DFT results

| formula | system | theory | remark | k$_{B}$ T² d ln k/dT for the reaction from the adsorbed state at 250 °C [eV] | decadic logarithm of the rate coefficient in s⁻¹ for reaction out of the adsorbed state at 250 °C | log10(r$_{fwd}$ / s⁻¹) per site at 250 °C, reverse reaction neglected |
|---|---|---|---|---|---|---|
| methylated amorphous SiO2 (a model of SiOCH), with 2.8 Si-CH3 and 1.4 OH per nm² | reaction O-H* + Ru(PhEt)(Et-chd) → O-Ru(PhEt)(Et-chd·H)* (Ru(PhEt)(Et-chd) = (1-ethyl-1,4-cyclohexadiene)(ethylbenzene)ruthenium) at a full inhibitor layer of (dimethylamino)trimethylsilane (bound by SiMe3(NMe2) + H* → SiC3H9* + C2H7N; 0.7 per nm²), 1.45 nm² cell, gas at 10 Pa | transition-state theory on rev-vdW-DF2//r2SCAN+rVV10 | not checked against measurements; a spectator ligand has slipped on or left its metal; crowded by its periodic images; one patch of a glass that a learned potential made; the slab may have a lower form; with estimated vibrations | 2.18 | -8.4 | -17.1 |